clean (-111) face of HfO2 in the monoclinic phase, C atom (in C6H4N3; bonded to H and 2 C; one of 4 alike) of reacted benzotriazole (split into C6H4N3 (on Hf) and H (on O)), coverage 0.76 per nm² by HSE06 ΔSCF on r2SCAN+rVV10 geometries (remark: not checked against measurements; other products may be lower) -> core-level C 1s binding-energy shift (relative to C bonded to H and 2 C in gaseous benzotriazole, a mean over 4 such atoms) -0.84 eV
OH-terminated α-cristobalite SiO2(101) with 4.9 single Si-OH groups per nm², band of the O-H stretch of weakly hydrogen-bonded OH bonded to Si (the higher in wavenumber of 2 such; 2 modes per cell) at the reacting site before the step O-H* + Ir(EtCp)(cod) → O-Ir(cod)* + EtCpH (cod = 1,5-cyclooctadiene), 1.6 nm² cell by PBEsol (remark: not checked against measurements) -> IR intensity per cell with the field normal to the surface 3.4 km/mol